Relaxed structures from a DFT study of Ir on Ti's site in TiO2 (P42/mnm)

They can include metastable forms and reference structures, such as a clean host or a free molecule. Learned potentials proposed many of the starting structures, and made any amorphous part.

A periodic cell (IrO96Ti47, charge +2, net moment 3 μB), relaxed in HSE06:
144
Lattice="0 9.1924 8.8595 9.1924 0 -8.8595 0 9.1924 -8.8595" pbc="T T T"
O 7.8 7.8 -14.784
Ti 6.943 6.857 -13.262
O 8.3 10.086 -13.295
O 7.792 7.791 -11.818
Ti 4.606 9.135 -11.81
Ti 9.166 9.163 -11.754
O 6.003 10.601 -11.818
O 7.785 12.385 -11.811
Ti 9.184 13.736 -11.812
O 8.294 5.491 -10.336
Ti 6.847 6.849 -10.336
O 5.488 8.295 -10.342
O 3.707 10.093 -10.333
O 8.299 10.082 -10.339
Ti 6.907 11.525 -10.337
O 5.488 12.905 -10.336
O 8.3 14.69 -10.333
O 7.78 3.195 -8.861
O 5.997 6 -8.861
O 3.197 7.778 -8.861
O 7.786 7.791 -8.861
Ti 9.122 9.128 -8.861
Ir 0.021 9.198 -8.861
Ti 4.606 9.271 -8.86
O 6.005 10.6 -8.861
O 7.782 12.383 -8.861
Ti 4.676 13.854 -8.861
Ti 9.185 13.881 -8.86
O 8.31 0.892 -7.433
Ti 6.881 2.376 -7.388
O 5.488 3.707 -7.384
O 3.71 5.484 -7.384
O 8.294 5.491 -7.385
Ti 6.848 6.848 -7.385
Ti 2.393 6.854 -7.388
O 0.889 8.312 -7.445
O 5.488 8.295 -7.379
O 3.707 10.093 -7.389
O 8.299 10.082 -7.382
Ti 2.347 11.54 -7.365
Ti 6.91 11.527 -7.384
O 5.488 12.905 -7.386
O 8.3 14.69 -7.389
Ti 6.888 16.119 -7.334
Ti 9.166 9.163 -5.967
O 6.01 1.406 -5.911
O 3.195 3.194 -5.9
O 7.791 3.183 -5.917
Ti 4.549 4.556 -5.866
O 1.404 6.013 -5.914
O 6.005 6.002 -5.902
O 3.182 7.792 -5.919
O 7.792 7.791 -5.904
Ti 4.609 9.135 -5.91
O 1.397 10.588 -5.919
O 6.003 10.601 -5.903
O 3.19 12.384 -5.908
O 7.785 12.385 -5.911
Ti 9.187 13.738 -5.906
Ti 4.602 13.814 -5.924
O 6.004 15.2 -5.914
Ti 0.008 9.234 -5.801
Ti 6.945 6.856 -4.459
Ti 6.821 2.261 -4.435
O 5.484 3.706 -4.427
O 3.703 5.487 -4.429
O 8.295 5.493 -4.429
Ti 2.237 6.845 -4.437
O 0.887 8.305 -4.439
O 5.485 8.3 -4.431
O 3.695 10.087 -4.43
O 8.3 10.086 -4.427
Ti 2.327 11.429 -4.42
Ti 6.82 11.453 -4.427
O 0.888 12.895 -4.43
O 5.484 12.899 -4.435
O 3.703 14.679 -4.433
O 8.295 14.685 -4.433
O 5.486 17.493 -4.431
O 3.19 3.192 -2.953
O 1.405 6.007 -2.961
O 3.188 7.789 -2.953
Ti 4.585 9.149 -2.95
O 1.402 10.596 -2.955
O 6.01 10.599 -2.951
O 3.195 12.386 -2.962
Ti 4.549 13.748 -2.996
O 6.005 15.194 -2.96
Ti 0.009 4.546 -2.949
Ti 4.602 4.622 -2.938
O 6.004 6.008 -2.948
O 7.799 7.8 -2.937
O 7.791 12.376 -2.945
O 1.404 15.205 -2.948
O 3.182 16.984 -2.944
Ti 2.345 2.349 -1.497
O 0.898 3.711 -1.48
O 3.708 5.493 -1.477
Ti 2.336 6.912 -1.477
Ti 6.886 6.928 -1.528
O 0.887 8.303 -1.478
O 5.493 8.302 -1.479
O 3.7 10.088 -1.477
Ti 2.238 11.473 -1.472
Ti 6.877 11.565 -1.474
O 0.893 12.893 -1.483
O 5.487 12.899 -1.477
O 3.71 14.677 -1.478
Ti 2.391 16.044 -1.471
O 8.31 10.085 -1.429
O 0.889 17.505 -1.417
O 1.373 1.381 -0.001
O 3.172 3.177 -0.001
Ti 0.024 4.675 0
O 1.405 6.009 -0.002
O 6.01 6.016 -0.001
O 3.186 7.786 -0.001
O 7.818 7.827 -0.001
Ti 4.604 9.28 0
O 1.405 10.606 -0.001
O 5.997 10.608 -0.001
O 3.195 12.392 -0.001
Ti 4.557 13.711 -0.001
O 1.415 15.19 -0.001
O 0.898 3.711 1.477
O 3.708 5.493 1.475
Ti 2.339 6.915 1.478
O 0.887 8.303 1.475
O 5.493 8.303 1.476
O 3.701 10.088 1.475
Ti 2.238 11.474 1.469
O 0.893 12.894 1.481
Ti 0.014 4.548 2.948
Ti 4.589 9.151 2.948
O 1.405 6.007 2.958
O 3.189 7.789 2.95
O 1.402 10.596 2.953
Ti 2.237 6.845 4.439
O 0.887 8.305 4.436
O 3.695 10.087 4.428
Ti 2.327 11.429 4.418
O 0.888 12.895 4.428
Ti 0.007 9.234 5.799
O 1.397 10.588 5.916

A periodic cell (IrO96Ti47, charge +1, net moment 2 μB), relaxed in HSE06:
144
Lattice="0 9.1924 8.8595 9.1924 0 -8.8595 0 9.1924 -8.8595" pbc="T T T"
O 7.788 7.78 -14.764
O 8.297 5.485 -13.285
Ti 6.964 6.861 -13.265
O 8.296 10.081 -13.278
Ti 6.838 11.433 -13.283
Ti 9.181 4.536 -11.812
O 7.788 7.782 -11.81
Ti 4.597 9.127 -11.804
Ti 9.177 9.172 -11.779
O 6 10.597 -11.812
O 7.783 12.386 -11.807
Ti 9.147 13.811 -11.82
O 8.293 5.481 -10.336
Ti 6.884 6.831 -10.332
O 5.483 8.293 -10.336
O 3.7 10.085 -10.335
O 8.298 10.081 -10.334
Ti 6.917 11.531 -10.343
O 5.49 12.9 -10.333
O 8.301 14.691 -10.336
O 7.783 3.175 -8.861
O 5.997 5.995 -8.861
O 3.177 7.782 -8.86
O 7.783 7.782 -8.861
Ti 9.141 9.14 -8.861
Ti 4.645 9.256 -8.862
O 5.998 10.595 -8.86
O 7.784 12.384 -8.861
O 8.292 0.893 -7.354
Ti 6.904 2.327 -7.392
O 5.484 3.701 -7.383
O 3.702 5.482 -7.383
O 8.294 5.481 -7.386
Ti 2.326 6.901 -7.394
Ti 6.834 6.88 -7.389
O 0.895 8.291 -7.354
O 5.482 8.292 -7.385
O 3.697 10.086 -7.385
O 8.298 10.08 -7.387
Ti 6.905 11.525 -7.375
Ti 2.339 11.556 -7.35
O 5.489 12.899 -7.388
O 8.302 14.69 -7.388
Ti 6.929 16.079 -7.327
O 6 1.4 -5.902
O 3.193 3.186 -5.904
O 7.785 3.188 -5.909
Ti 4.578 4.576 -5.907
Ti 9.124 4.588 -5.916
O 1.405 5.996 -5.901
O 5.997 6.001 -5.907
O 3.186 7.787 -5.91
O 7.783 7.787 -5.911
Ti 4.533 9.172 -5.909
Ti 9.173 9.176 -5.943
O 1.401 10.596 -5.904
O 5.998 10.6 -5.91
O 3.186 12.383 -5.912
O 7.786 12.383 -5.914
Ti 4.616 13.811 -5.9
O 6.008 15.192 -5.917
Ti 0.045 9.235 -5.847
Ti 6.863 6.962 -4.456
O 5.485 3.703 -4.425
O 3.703 5.482 -4.425
O 8.295 5.485 -4.432
Ti 2.243 6.832 -4.425
O 0.891 8.295 -4.418
O 5.487 8.296 -4.437
O 3.697 10.08 -4.43
O 8.297 10.082 -4.444
Ti 6.833 11.434 -4.435
Ti 2.244 11.531 -4.399
O 0.889 12.889 -4.428
O 5.484 12.895 -4.437
O 3.705 14.676 -4.437
O 5.486 17.487 -4.429
Ti 4.62 4.615 -2.962
O 1.409 5.996 -2.952
O 7.781 7.787 -2.957
O 1.401 10.598 -2.952
O 5.997 10.595 -2.961
O 3.187 12.384 -2.958
O 7.788 12.377 -2.952
Ti 4.579 13.77 -2.954
O 1.401 15.191 -2.96
O 6.002 15.188 -2.954
O 3.189 16.976 -2.953
O 3.192 3.184 -2.949
O 6.001 6.007 -2.945
O 3.192 7.784 -2.948
Ti 4.537 9.223 -2.949
Ti 2.367 2.335 -1.512
O 0.895 3.696 -1.476
O 3.708 5.488 -1.473
Ti 2.34 6.911 -1.485
Ti 6.885 6.93 -1.534
O 0.89 8.297 -1.475
O 5.499 8.301 -1.474
O 3.705 10.082 -1.477
O 8.292 10.086 -1.507
Ti 2.233 11.504 -1.465
Ti 6.91 11.524 -1.467
O 0.892 12.894 -1.477
O 5.483 12.894 -1.479
O 3.703 14.675 -1.478
Ti 2.335 16.103 -1.469
O 0.895 17.484 -1.508
Ir 0.012 0.01 -0.001
O 1.347 1.345 -0.001
O 3.162 3.161 -0.001
Ti 0.066 4.643 0.002
Ti 4.671 4.671 -0.001
O 1.404 5.996 -0.001
O 6.016 6.015 -0.001
O 3.193 7.783 -0.001
O 7.836 7.835 -0.001
Ti 4.639 9.215 -0.006
O 1.407 10.599 -0.001
O 6.003 10.593 0
O 3.19 12.382 -0.001
Ti 4.556 13.747 -0.001
Ti 0.021 13.833 0.004
O 1.402 15.194 -0.001
O 0.893 3.698 1.474
O 3.709 5.489 1.472
Ti 2.334 6.91 1.483
O 0.89 8.297 1.472
O 5.5 8.299 1.474
O 3.702 10.083 1.474
Ti 2.31 11.426 1.462
O 0.891 12.895 1.475
O 3.195 7.782 2.945
O 1.407 10.592 2.95
Ti 0.026 13.723 2.947
O 1.407 5.999 2.95
Ti 4.613 9.141 2.958
Ti 2.242 6.837 4.423
O 0.89 8.295 4.416
O 3.698 10.08 4.426
Ti 2.34 11.434 4.397
O 0.889 12.888 4.428
Ti 0.043 9.235 5.845
O 1.405 10.591 5.902

A periodic cell (IrO96Ti47, net moment 1 μB), relaxed in HSE06:
144
Lattice="0 9.1924 8.8595 9.1924 0 -8.8595 0 9.1924 -8.8595" pbc="T T T"
O 7.79 7.783 -14.764
O 8.305 5.492 -13.288
Ti 6.942 6.919 -13.281
O 5.498 8.305 -13.291
O 8.301 10.09 -13.281
Ti 9.16 4.535 -11.823
O 7.788 7.786 -11.81
Ti 4.562 9.125 -11.814
Ti 9.184 9.243 -11.812
O 6.003 10.607 -11.81
O 7.784 12.391 -11.811
Ti 9.152 13.82 -11.814
Ti 6.834 11.468 -10.356
O 8.295 5.484 -10.338
Ti 6.934 6.853 -10.33
O 5.486 8.296 -10.336
O 3.703 10.082 -10.34
O 8.298 10.085 -10.334
O 5.489 12.899 -10.331
O 8.303 14.686 -10.337
O 7.788 3.187 -8.859
O 6.004 5.999 -8.86
O 3.188 7.785 -8.861
O 7.788 7.783 -8.863
Ti 9.166 9.15 -8.861
Ti 4.645 9.182 -8.867
O 1.391 10.579 -8.857
O 5.999 10.593 -8.864
O 3.179 12.366 -8.861
O 7.79 12.39 -8.854
Ti 4.655 13.834 -8.862
Ti 9.156 13.78 -8.857
O 6.01 15.203 -8.856
Ti 6.923 2.344 -7.402
O 5.483 3.709 -7.38
O 3.705 5.487 -7.383
O 8.297 5.486 -7.384
Ti 6.861 6.831 -7.387
Ti 2.347 6.938 -7.397
O 5.487 8.296 -7.386
O 3.704 10.088 -7.383
O 8.299 10.084 -7.388
Ti 2.339 11.48 -7.381
Ti 6.965 11.498 -7.376
O 5.491 12.898 -7.387
O 8.305 14.69 -7.384
O 8.268 0.928 -7.319
O 0.912 8.283 -7.346
Ti 6.893 16.086 -7.349
O 5.989 1.415 -5.894
O 3.192 3.193 -5.902
O 7.781 3.207 -5.897
Ti 4.556 4.575 -5.911
O 1.408 5.999 -5.899
O 6.001 6.004 -5.907
O 3.193 7.789 -5.902
O 7.788 7.786 -5.908
Ti 9.187 9.128 -5.906
Ti 4.625 9.229 -5.905
Ti 0.018 9.255 -5.912
O 1.408 10.595 -5.905
O 6.001 10.594 -5.91
O 3.19 12.384 -5.906
O 7.785 12.378 -5.911
Ti 4.646 13.764 -5.906
O 6.005 15.196 -5.91
Ti 6.877 2.351 -4.42
O 0.894 3.703 -4.431
O 5.489 3.71 -4.427
O 3.706 5.491 -4.426
O 8.302 5.495 -4.428
Ti 2.274 6.95 -4.424
Ti 6.87 6.934 -4.438
O 0.896 8.303 -4.418
O 5.49 8.301 -4.433
O 3.706 10.087 -4.431
O 8.301 10.085 -4.443
Ti 6.938 11.464 -4.438
Ti 2.286 11.553 -4.421
O 0.893 12.894 -4.433
O 5.491 12.897 -4.435
O 3.708 14.68 -4.434
Ti 2.338 16.06 -4.443
O 3.193 3.188 -2.955
Ti 4.585 4.654 -2.958
O 6.001 6.006 -2.952
O 3.191 7.792 -2.952
O 7.778 7.791 -2.955
Ti 4.535 9.213 -2.953
O 1.402 10.602 -2.952
O 5.997 10.599 -2.959
O 3.186 12.383 -2.954
O 7.789 12.384 -2.963
Ti 4.633 13.815 -2.952
O 1.411 15.179 -2.962
O 6.004 15.19 -2.956
O 3.206 16.971 -2.968
O 1.409 6.004 -2.949
Ti 2.368 2.309 -1.484
O 0.892 3.698 -1.477
O 3.705 5.49 -1.474
Ti 2.231 6.862 -1.487
Ti 6.887 6.962 -1.508
O 0.892 8.297 -1.473
O 5.494 8.303 -1.473
O 3.702 10.084 -1.476
O 8.28 10.1 -1.514
Ti 6.838 11.439 -1.467
Ti 2.264 11.53 -1.482
O 0.892 12.895 -1.474
O 5.485 12.896 -1.479
O 3.709 14.674 -1.48
Ti 2.255 16.036 -1.461
O 0.923 17.457 -1.542
Ir 0.006 0.005 0
Ti 0.04 4.567 -0.001
O 1.403 5.995 -0.006
O 3.196 7.789 0.004
O 7.806 7.808 -0.002
Ti 4.552 9.165 0.006
O 1.406 10.599 0.001
O 6.004 10.603 0.001
O 3.191 12.385 -0.002
Ti 4.556 13.747 -0.004
O 1.408 15.197 -0.002
O 0.892 3.705 1.477
O 3.707 5.489 1.471
Ti 2.357 6.893 1.493
O 0.891 8.296 1.472
O 5.497 8.306 1.477
O 3.703 10.085 1.476
Ti 2.247 11.445 1.47
O 0.894 12.897 1.476
Ti 0.006 4.622 2.946
O 3.191 7.776 2.949
O 1.408 5.996 2.95
Ti 4.663 9.249 2.953
O 1.41 10.598 2.95
Ti 0.069 13.839 2.954
O 0.894 8.298 4.42
O 3.699 10.083 4.43
Ti 2.323 11.474 4.416
Ti 0.064 9.219 5.907
O 1.403 10.598 5.901

A periodic cell (IrO96Ti47, charge -1), relaxed in HSE06:
144
Lattice="0 9.1924 8.8595 9.1924 0 -8.8595 0 9.1924 -8.8595" pbc="T T T"
O 7.783 7.786 -14.772
O 8.301 5.494 -13.295
Ti 6.929 6.874 -13.265
O 5.491 8.303 -13.293
O 8.295 10.086 -13.283
Ti 9.13 9.199 -11.86
O 7.787 7.787 -11.817
Ti 4.602 9.156 -11.814
O 5.998 10.6 -11.813
O 7.782 12.384 -11.811
Ti 6.965 11.497 -10.364
O 8.297 5.492 -10.331
Ti 6.845 6.844 -10.316
O 5.489 8.299 -10.336
O 3.706 10.081 -10.337
O 8.294 10.088 -10.34
O 5.486 12.898 -10.335
O 8.302 14.678 -10.338
O 7.776 3.194 -8.86
O 5.998 6.002 -8.864
O 3.188 7.78 -8.859
O 7.785 7.787 -8.856
Ti 4.62 9.253 -8.861
O 5.997 10.594 -8.857
O 7.792 12.388 -8.864
Ti 4.631 13.742 -8.861
Ti 9.155 13.802 -8.873
Ti 6.849 2.279 -7.406
O 5.48 3.71 -7.384
O 3.705 5.485 -7.381
O 8.298 5.492 -7.384
Ti 2.268 6.862 -7.405
Ti 6.913 6.941 -7.36
O 5.489 8.298 -7.383
O 3.707 10.083 -7.382
O 8.297 10.089 -7.387
Ti 6.934 11.415 -7.376
Ti 2.317 11.539 -7.401
O 5.488 12.899 -7.386
O 8.305 14.681 -7.383
Ti 6.923 16.143 -7.367
O 8.249 0.936 -7.32
O 0.929 8.254 -7.315
Ti 0.022 9.237 -5.98
O 5.98 1.416 -5.898
O 3.185 3.187 -5.906
O 7.776 3.208 -5.898
Ti 9.131 4.523 -5.913
Ti 4.623 4.664 -5.893
O 1.41 5.985 -5.896
O 5.999 6.003 -5.907
O 3.204 7.78 -5.896
O 7.786 7.786 -5.909
Ti 4.535 9.125 -5.912
O 1.405 10.601 -5.91
O 6.009 10.603 -5.91
O 3.19 12.381 -5.899
O 7.791 12.386 -5.911
Ti 4.666 13.809 -5.903
Ti 9.18 13.763 -5.913
O 6 15.19 -5.903
Ti 6.895 11.445 -4.45
Ti 2.327 11.481 -4.458
Ti 2.355 2.295 -4.437
Ti 6.823 2.303 -4.424
O 5.487 3.703 -4.433
O 3.703 5.489 -4.43
O 8.302 5.495 -4.429
Ti 2.228 6.906 -4.422
Ti 6.935 6.895 -4.395
O 0.892 8.296 -4.423
O 5.492 8.305 -4.427
O 3.696 10.082 -4.435
O 8.298 10.089 -4.44
O 0.885 12.89 -4.433
O 5.487 12.898 -4.433
O 3.705 14.68 -4.431
O 3.193 3.194 -2.964
Ti 0.021 4.564 -2.958
O 1.403 6.003 -2.952
O 5.999 6.001 -2.964
O 3.186 7.787 -2.95
O 7.785 7.786 -2.955
Ti 4.656 9.216 -2.963
O 5.984 10.607 -2.97
O 3.188 12.383 -2.959
O 7.779 12.404 -2.962
Ti 0.051 13.808 -2.963
Ti 4.541 13.76 -2.966
O 1.412 15.176 -2.97
O 6.005 15.197 -2.955
O 3.212 16.972 -2.962
Ti 4.552 4.611 -2.936
Ti 9.173 9.185 -2.864
O 1.403 10.596 -2.949
Ti 2.256 2.254 -1.486
O 0.888 3.707 -1.481
O 3.702 5.49 -1.48
Ti 2.33 6.951 -1.499
O 0.896 8.295 -1.467
O 5.484 8.305 -1.483
O 3.699 10.088 -1.475
O 8.252 10.135 -1.546
Ti 2.237 11.445 -1.49
Ti 6.921 11.563 -1.468
O 0.892 12.895 -1.479
O 5.48 12.901 -1.478
O 3.705 14.676 -1.482
Ti 2.355 16.116 -1.462
O 0.939 17.447 -1.547
Ti 6.845 6.87 -1.447
O 1.421 1.424 0.002
O 3.192 3.194 0.002
Ti 0.017 4.664 -0.003
O 1.403 5.995 0.005
O 5.997 6 -0.003
O 3.198 7.79 -0.004
O 7.765 7.77 -0.008
Ti 0.028 9.128 0.008
Ti 4.558 9.221 -0.006
Ir 9.19 9.192 -0.004
O 1.403 10.6 -0.004
O 5.993 10.605 -0.002
O 3.189 12.386 0.004
Ti 4.581 13.759 0.008
O 1.408 15.191 -0.002
O 0.888 3.707 1.479
O 3.702 5.491 1.476
Ti 2.326 6.831 1.485
O 0.893 8.301 1.471
O 5.488 8.307 1.48
O 3.7 10.086 1.472
Ti 2.303 11.531 1.471
O 0.894 12.894 1.476
O 1.415 6.005 2.95
O 3.197 7.787 2.949
Ti 4.586 9.155 2.947
Ti 0.059 9.212 2.998
O 1.406 10.596 2.951
Ti 2.264 6.873 4.412
O 0.899 8.295 4.419
O 3.697 10.083 4.433
O 0.888 12.893 4.434
O 1.407 10.599 5.914

A periodic cell (IrO96Ti47, charge -1), relaxed in HSE06:
144
Lattice="0 9.1924 8.8595 9.1924 0 -8.8595 0 9.1924 -8.8595" pbc="T T T"
Ti 9.172 9.181 -14.858
O 7.785 7.783 -14.767
O 8.302 5.492 -13.293
O 5.491 8.303 -13.295
O 8.298 10.087 -13.282
Ti 6.897 11.444 -13.271
Ti 9.131 4.521 -11.808
O 7.786 7.784 -11.812
Ti 4.535 9.122 -11.81
O 6.009 10.601 -11.812
O 7.791 12.383 -11.811
Ti 9.181 13.759 -11.808
Ti 6.913 6.94 -10.362
O 8.297 5.489 -10.338
O 5.489 8.296 -10.339
O 3.707 10.08 -10.34
O 8.297 10.086 -10.335
Ti 6.932 11.412 -10.346
O 5.488 12.896 -10.335
O 8.305 14.678 -10.339
O 7.776 3.191 -8.862
O 5.997 6 -8.858
O 3.188 7.778 -8.863
O 7.785 7.785 -8.866
Ti 4.617 9.251 -8.861
O 5.997 10.592 -8.865
O 7.791 12.386 -8.858
Ti 4.631 13.74 -8.861
O 7.765 16.96 -8.854
Ti 9.153 13.799 -8.848
Ti 6.921 2.368 -7.394
O 5.48 3.706 -7.384
O 3.705 5.481 -7.38
O 8.297 5.489 -7.391
Ti 6.845 6.842 -7.406
Ti 2.356 6.922 -7.399
O 5.489 8.297 -7.386
O 3.706 10.079 -7.385
O 8.294 10.086 -7.381
Ti 2.255 11.445 -7.378
Ti 6.965 11.496 -7.358
O 5.486 12.896 -7.387
O 8.302 14.676 -7.384
Ti 6.843 16.06 -7.416
O 8.252 0.94 -7.317
O 0.939 8.252 -7.316
O 5.984 1.412 -5.893
O 3.188 3.188 -5.904
O 7.779 3.21 -5.9
Ti 4.541 4.564 -5.897
O 1.412 5.982 -5.892
O 6.005 6.002 -5.908
O 3.211 7.777 -5.9
O 7.787 7.785 -5.905
Ti 4.605 9.155 -5.908
Ti 9.128 9.196 -5.862
O 1.407 10.597 -5.917
O 5.998 10.598 -5.909
O 3.193 12.383 -5.899
O 7.781 12.381 -5.911
Ti 4.55 13.8 -5.927
O 5.999 15.191 -5.899
Ti 6.929 6.869 -4.457
Ti 6.934 16.084 -4.468
Ti 2.325 2.285 -4.405
O 5.487 3.704 -4.43
O 3.704 5.485 -4.431
O 8.3 5.492 -4.427
Ti 2.267 6.873 -4.413
O 0.899 8.293 -4.422
O 5.491 8.301 -4.429
O 3.697 10.081 -4.436
O 8.295 10.083 -4.439
Ti 2.356 11.482 -4.426
Ti 6.825 11.495 -4.438
O 0.887 12.891 -4.437
O 5.487 12.893 -4.429
O 3.703 14.679 -4.433
O 3.19 3.186 -2.964
Ti 4.665 4.614 -2.96
O 1.414 6.002 -2.953
O 6 5.996 -2.96
O 3.197 7.785 -2.952
Ti 0.059 9.209 -3.001
O 1.406 10.594 -2.954
O 5.98 10.605 -2.965
O 3.185 12.377 -2.957
O 7.776 12.398 -2.964
Ti 4.623 13.855 -2.969
O 1.41 15.175 -2.967
O 5.999 15.193 -2.955
O 3.204 16.97 -2.966
O 7.783 7.784 -2.95
Ti 4.588 9.152 -2.949
Ti 2.316 2.346 -1.462
O 0.888 3.705 -1.483
O 3.701 5.489 -1.479
Ti 2.325 6.826 -1.486
Ti 6.924 6.947 -1.496
O 0.893 8.298 -1.474
O 5.488 8.304 -1.483
O 3.7 10.083 -1.475
O 8.248 10.126 -1.543
Ti 2.305 11.53 -1.475
Ti 6.847 11.468 -1.456
O 0.893 12.892 -1.479
O 5.48 12.9 -1.478
O 3.705 14.675 -1.482
Ti 2.266 16.05 -1.456
O 0.929 17.444 -1.547
O 1.421 1.422 -0.005
O 3.192 3.191 -0.005
Ti 0.014 4.661 0.001
O 1.403 5.993 -0.008
O 5.997 5.998 0
O 3.197 7.787 0.001
Ti 0.029 9.127 -0.011
Ti 4.556 9.217 0.004
Ir 9.19 9.19 0.001
O 1.403 10.597 0.001
O 5.993 10.602 -0.001
O 3.189 12.384 -0.007
Ti 4.582 13.758 -0.011
O 1.408 15.189 -0.001
O 0.888 3.705 1.478
O 3.702 5.488 1.477
Ti 2.329 6.948 1.498
O 0.895 8.292 1.464
O 5.484 8.302 1.48
O 3.699 10.086 1.472
Ti 2.236 11.443 1.487
O 0.892 12.892 1.476
O 1.403 6 2.949
O 3.185 7.784 2.947
O 1.403 10.594 2.947
Ti 0.022 4.562 2.955
Ti 4.657 9.215 2.961
Ti 0.053 13.808 2.961
Ti 2.228 6.906 4.42
O 0.892 8.294 4.42
O 3.696 10.079 4.432
O 0.885 12.888 4.43
O 1.405 10.598 5.907
Ti 0.021 9.234 5.978
